Simulation summary

α-quartz SiO2(0001) with 9.7 geminal silanols per nm², etch step (*O)Si(OH)3 + H2O(g) + NH3(g) → *OH + NH3(g) + Si(OH)4(g) (H2O breaking the last Si-O back bond, with NH3 as the proton's relay; once the site has reacted with 1 H2O), 1.44 nm² cell by RPBE//r2SCAN+rVV10 (remark: not checked against measurements) -> E_coads (both molecules before reaction, negative when bound) -0.61 eV